Computed values

a shorted capacitor of monoclinic (P21/c) HfO2 (001) between O-ended IrO2(100) electrodes, 8 cation planes thick, clamped to the polar phase's lattice, twofold axis a along the polar phase's long axis, rutile IrO2 strained to fit the film, abrupt single-domain model; LDA on r²SCAN+rVV10 geometries (remark: not checked against measurements; the electrode is strained by up to 5.1%; an electrode reconstructed); electric field across the film thickness (magnitude) 1.5 MV/cm
amorphous H₁₂Si₁₀₈ (a-Si:H, 10 at.% H), reaction Si-Si + HCl → Si-Cl + H-Si of one molecule with one Si-Si bond, attack on Si with 4 Si neighbours at one 2.29 Å bond chosen for a low-lying transition state, the departing Si having 4 Si neighbours at 62°, 111° and 138° to the bond; r²SCAN+rVV10 (remark: a learned potential made the glass; other bonds change too; some cells of the glass have a lower form; the attacked bond doesn't fully break); zero-point contribution to the energy of reaction (referenced to the isolated molecule and pristine glass) 0.05 eV
cubic Y2O3 (Ia-3), Al on Y's site next to F on O's site, in its lowest form at each charge; HSE06 hybrid DFT (remark: the supercell may bias an open shell's anisotropy; a charge isn't stable at this strain; not checked against measurements); formation energy change ΔE_form of the defect in charge state 0 for a +1.5% hydrostatic change in cell volume 134 meV; formation energy shift for q = 0 under +2% in-plane biaxial strain on (001), energetically preferred orientation 147 meV
amorphous SiO₂ surface carrying 4.1 × 10¹⁴ OH/cm², band of the N-C stretch of CH2 bonded to C and N (mixed with the rock of CH3 bonded to C; C-C stretch of CH3 bonded to C; the lower in wavenumber of 2 such; one mode per cell) at the reacting site before the step (O)2Hf(NEtMe)2* + H2O → (O)2Hf(NEtMe)(OH)* + HNEtMe (earlier: Hf(NEtMe)4 binds at O-H and loses NEtMe as HNEtMe, then the grafted group loses NEtMe as HNEtMe to another O-H), cell area 1.5 nm²; rev-vdW-DF2 (remark: one small patch, and a learned potential made the glass); ⟨d⟩ of the stretching bonds 1.460 Å
wurtzite ZnO (P63mc), Ag on Zn's site, charge -1, no free-carrier scattering, 1e20 defects/cm³, averaged over directions; HSE06 (partly with r²SCAN force constants) + T-matrix and Boltzmann transport (remark: the same calculation in r2SCAN missed its lab check on dopants that give free carriers); lattice thermal conductivity at room temperature with defect scattering from the mass difference only 47.7 W/m-K
gas-phase protolysis Sc(Me-amd)3 + CH3OH → Sc(Me-amd)2(CH3O) + HMe-amd, HMe-amd: N,N'-dimethylacetamidine, Me-amd: N,N'-dimethylacetamidinate; r²SCAN-D4//ωB97X-D3(BJ) (remark: the same calculation in ωB97M-V missed its lab check on transition metals' reaction enthalpies); molar reaction enthalpy ΔrH at T = 298 K 1.8 kJ mol⁻¹
Cl₂ on amorphous HfO₂ with fluorine at 6.7 per nm², molecular adsorbate, areal density 0.84 nm⁻²; rev-vdW-DF2//r²SCAN+rVV10 (remark: not checked against measurements; one small patch, and a learned potential made the glass; the surface is metastable, as it has a lower form); adsorbate binding energy Eb (more negative = stronger binding) -0.55 eV
TiC (Fm-3m), Bi on C's site, rich limits set by the pure elements or spontaneous vacancies, ignoring other compounds; RPBE on r²SCAN geometries (remark: not checked against measurements); solution energy of Bi under Ti-rich conditions, relative to bulk Bi 7.47 eV; solution energy of Bi under C-rich conditions, relative to bulk Bi 7.97 eV
bare TiO₂ anatase (101) surface, F atom (bonded to Mo, and to Ti of the surface; one of 2 alike) of intact adsorbed MoF6, surface coverage 0.86 nm⁻²; r²SCAN ΔSCF on r²SCAN+rVV10 geometries (remark: not checked against measurements; at best metastable, as a reacted form is lower); F 1s core-electron binding energy shift (ΔCEBE) relative to F bound to Mo in an isolated MoF₆ molecule -2.49 eV; ΔBE_initial(F 1s) vs. F bonded to Mo in MoF₆(g) -1.11 eV; final-state term of ΔBE(F 1s) vs. gas-phase MoF₆ (reference F bonded to Mo) -1.38 eV
a single Mg adatom at an A step (with a square microfacet) of Ir(111); transition-state theory on PBEsol with r²SCAN+rVV10's prefactor (remark: the same calculation in r2SCAN+rVV10 missed its lab check on barriers); per-path rate constant for hopping along the foot of the step at 25 °C 480000 s⁻¹; per-path rate constant for hopping along the foot of the step at 100 °C 1.3e+07 s⁻¹; per-path rate constant for hopping along the foot of the step at 250 °C 5.3e+08 s⁻¹; per-path rate constant for hopping along the foot of the step at 400 °C 4.2e+09 s⁻¹
gaseous GeHF3, name: trifluorogermane; binary-encounter-Bethe (BEB) theory on G0W0 levels//ωB97X-D3(BJ) (remark: this method missed its lab check); maximum of the total ionization cross section σ_ion(E) for electron collisions 6.38 Å²
monoclinic ZrO2 (P21/c), N on O's site next to Sc on Zr's site, charge -1, spin 1/2, on the O site with 4 Zr at a mean 2.21 Å, about C1 symmetry, nucleus: O with 3 Zr at 2.15 to 2.28 Å and 1 Sc at 2.20 Å, 2.69 Å from the atom with the most spin; HSE06 hybrid DFT (remark: this charge is never the stable one); net p-electron spin within the atom's projector augmented-wave sphere 0.030 electrons
CH3CH(CH3)OH adsorbed on Ru(0001) precovered with 5.9 Cl per nm², 1.02 nm² cell; optB88-vdW//rev-vdW-DF2 (remark: the same calculation in rev-vdW-DF2 missed its lab check on clean surfaces); adsorption energy ΔE_ads (exothermic negative) -1.15 eV; adsorption energy difference from the bare surface (positive if weaker) -0.19 eV
cubic Ni₃Si (Pm3̄m), Cd_Si defect; r2SCAN meta-GGA (remark: not checked against measurements); heat of solution of cadmium (references: bulk Cd and bulk Si) 2.75 eV
amorphous In-Zn oxide (In:Zn = 1:3), O atom (bonded to 4 Zn; 3.04 Å from the defect) at an O vacancy with one H 3.0 Å away (charge -1; as H on metal; the missing O was bonded to 1 In and 3 Zn; the metals nearest to the vacant site are Zn at 1.4 Å, Zn at 1.5 Å, In at 2.1 Å, Zn at 2.5 Å and Zn at 3.2 Å); r2SCAN meta-GGA (remark: such values missed their lab check; a learned potential made the glass; it may ionize in a larger cell; metals trap two of the electrons, and in HSE06 such forms are almost never as stable as charge +1); ¹⁷O C_Q -2.33 MHz; asymmetry parameter η of the electric field gradient tensor 0.88
Ba/Nb co-substituted Pca2₁ Hf₀.₅Zr₀.₅O₂ (Ba on 6.25% of cation sites, Nb on 12.5% of cation sites), mechanically free, single Hf₁₃Zr₁₃Nb₄Ba₂O₆₄ SQS, monodomain, long axis as 1, polarization as 3, sign of P taken from the fluorite reference; DFT (PBEsol) (remark: not checked against measurements); piezoelectric stress constant e33 -1.52 C m⁻²; piezoelectric stress constant e31 -2.29 C m⁻²; piezoelectric stress constant e32 -2.23 C m⁻²; piezoelectric stress constant e15 -0.33 C m⁻²; piezoelectric stress constant e24 0.67 C m⁻²
tetragonal HfSiO₄ (I4₁/amd), vanadium substitutional on Hf, μ_tot(q = -1) = 2 μB, μ_tot(q = -2) = 3 μB; DD-r²SCAN (remark: such values missed their lab check); photon energy of vertical emission on electron capture at charge -1, if radiative 1.53 eV; E_abs for electron photoemission to the conduction band from q = -2 (vertical) 4.13 eV; vertical emission energy for recombination of a valence band hole with the defect in charge state -2 4.46 eV; vertical optical ionization energy, hole to the valence band, initial charge state -1 7.06 eV
amorphous In-Ga-Zn oxide (In:Ga:Zn = 3:2:1), O atom (bonded to 2 In and 1 Ga; 3.02 Å from the defect) at interstitial H (charge -1; as a hydroxyl; nearest metals Ga at 2.4 Å, In at 2.8 Å, In at 3.0 Å, In at 3.2 Å and Ga at 3.2 Å); LAK on r²SCAN geometries (remark: such values missed their lab check; a learned potential made the glass; it may ionize in a larger cell; metals trap two of the electrons, and in HSE06 such forms are almost never as stable as charge +1; includes a lasting rearrangement of the glass); ¹⁷O C_Q 5.98 MHz
amorphous mixed oxide of indium, gallium and zinc in the atomic proportions 10:1:1, O atom (of those within 4 Å) whose 1s level changes most at an O vacancy holding one H (charge -1; with two electrons trapped on metals); HSE06 on r²SCAN geometries (remark: such values missed their lab check; a learned potential made the glass; most sites may ionize in a larger cell; some sites aren't minima in HSE06; some sites include a lasting rearrangement of the glass; most sites are probably less stable than at charge +1); ¹⁷O quadrupole coupling constant magnitude C_Q averaged over the 4 sites where the ¹⁷O bonds to 3 In 4.82 MHz; mean magnitude of the ¹⁷O quadrupolar coupling constant C_Q over the 3 sites coordinated by 3 In and 1 Zn 2.25 MHz; ¹⁷O quadrupole coupling constant magnitude C_Q averaged over the 3 sites where the ¹⁷O bonds to 4 In 2.76 MHz
gas-phase dissociative ionization e⁻ + TiCl3(dmp) → TiCl3 + dmp⁺ (rearranged) + 2 e⁻, dmp: 3-dimethylaminopropyl; r²SCAN-D4//ωB97X-D3(BJ) (remark: not checked against measurements); 0 K thermochemical threshold energy 7.90 eV
bixbyite In₂O₃, Os_In defect, charge +2, spin 3/2, on the In site with 6 O at a mean 2.18 Å, about S6 symmetry, nucleus: Os with 6 O at 1.97 to 1.98 Å, part of the defect and with the most spin; PBEsol on HSE06 geometries (remark: transition-metal guests' couplings missed their lab check; the orbital term is left out, and may be large; the isotropic part lacks core polarization); Os-189 anisotropic HFCC b (A∥ = a + 2b) 3.04 MHz
Si(111), with one OH on each top Si atom, etch step (*Si)3Si(OH) + HCl(g) → (*Si)2SiCl(OH) + *SiH (HCl breaking the Si-Si back bond), 1.15 nm² cell; rev-vdW-DF2//r²SCAN+rVV10 (remark: not checked against measurements; a proton is already shared or passed in the adsorbed state); adsorption energy E_ads before reaction (negative = exothermic) -0.56 eV
surface reaction SiH₃Cl* → SiH₃* + Cl* on the silicon-terminated (111) face of C54-phase TiSi₂ at an initial CH₃ coverage of 10.3 per nm², surface cell area 1.36 nm²; harmonic transition-state theory on RPBE//rev-vdW-DF2 (remark: the layer has a lower arrangement that the search missed; the surface itself rearranges; counts from the reactant's rearranged layer; the top may be too high, as its layer is in a higher form than the reactant's; may include a further rebuilding of the surface; the barrier may be too low, as DFT didn't follow the whole path); log10 of the reactive uptake coefficient at 300 °C, excluding site blocking by the layer -36.1
AlBr₂* → AlBr* + Br* over the clean Al-terminated D023-ZrAl₃(110) surface; harmonic transition-state theory on r²SCAN+rVV10//rev-vdW-DF2 (remark: the same calculation in rev-vdW-DF2 missed its lab check on barriers); decadic logarithm of the forward rate coefficient in s⁻¹ at 200 °C 9.8; decadic logarithm of the forward rate coefficient in s⁻¹ at 300 °C 10.3; decadic logarithm of the forward rate coefficient in s⁻¹ at 400 °C 10.6; log10 of the backward rate constant in site⁻¹ s⁻¹ at 300 °C and unit coverages 10.3
P21/c ZrO₂ with 12.5% of the cations replaced by Sc and 6.25% by Mo, unstressed, disorder represented by a single Zr₂₆Sc₄Mo₂O₆₄ quasirandom cell; HSE06 on r²SCAN+rVV10 geometries (remark: not checked against measurements); HOMO energy relative to the polar Pca2_1 phase, anion-aligned 0.00 eV; conduction-band offset relative to the polar Pca21 phase (anion-aligned) -0.03 eV
OH⁻-mediated scission of the Si-O bond in SiH₃-OH, in water, 1 M etchant, 3 more waters treated explicitly, associative channel; ωB97M-V/C-PCM//B3LYP-D4 (remark: this method missed its lab check; the change with temperature is unreliable); log10 of the pseudo-first-order Eyring rate constant per bond in s⁻¹ at 80 °C and 1 mol/L etchant 5.1
an O vacancy with added H near the interface of SiO2 on Si(001), 1.1 Å into the amorphous SiO2 from interface 1; HISS (remark: one site in one model; one charge is only metastable; the passivant doesn't stay bonded at the defect; the same calculation in HSE06 missed its lab check); energy of the +3/+1 charge transition level above the valence-band maximum of silicon -1.26 eV
rutile SnO₂, Hg_Sn defect, most stable configuration of each charge state; HSE06 hybrid DFT (remark: not checked against measurements); Ω_rel for q = -1 with EF at the valence-band maximum 7.6 Å3; relaxation volume at charge -1, Fermi level at the bottom of the conduction band -1.2 Å3
the aqueous oxidation of the Si-Si bond of Si(SiH3)(OH)2-SiH3 (a cluster model of silicon) by HO2⁻, 1 further explicit water, etchant at 1 mol/L, an alternative to the lowest path found, multistep oxidation; LC-ωPBE-D3(BJ)/SMD//B3LYP-D4 (remark: this method missed its lab check; with so few waters the barrier may be far off); Δ‡G at 25 °C (greatest increase from the reactants or any preceding local minimum) 38.7 kJ mol⁻¹
glassy GeSe, reaction Ge-Se + HF → Ge-F + H-Se of one molecule with one Ge-Se bond, single site chosen for a low-energy product: bond length 2.4 Å, Ge under attack with 4 Se neighbors, departing Se with 2 Ge neighbors and a bond angle of 94°; PBE0-D3(BJ) on r²SCAN+rVV10 geometries (remark: barely checked against measurements; a learned potential made the glass; other bonds change too; probably about 0.2 eV too low, to judge by coupled cluster on molecules); reaction barrier measured from the free molecule and the empty glass 0.79 eV; reaction barrier measured from the molecule's most stable state beside the bond 0.90 eV
zinc-blende GaP (F4̄3m), (Si_Ga–N_P) defect complex, charge -1, Cs symmetry, local vibrational mode: the 7th highest of 8, in a phonon gap; r2SCAN meta-GGA (remark: its lab check passed, but had no case like this); change in harmonic wavenumber when the defect's silicon-28 atom is replaced by silicon-30 -2.1 cm⁻¹
gaseous Co(MeCp)(chd)⁺, doublet, cation of: (1,3-cyclohexadiene)(methylcyclopentadienyl)cobalt; ωB97X-D3(BJ); Hirshfeld charge of the cobalt atom 0.20 e; Hirshfeld (stockholder) charge of the MeCp moiety 0.32 e; Hirshfeld charge on the 1,3-cyclohexadiene ligand 0.48 e; Hirshfeld ρs(Co) 0.93; Hirshfeld spin on the C₅H₄Me ligand 0.01; Hirshfeld spin population on the 1,3-cyclohexadiene ligand 0.05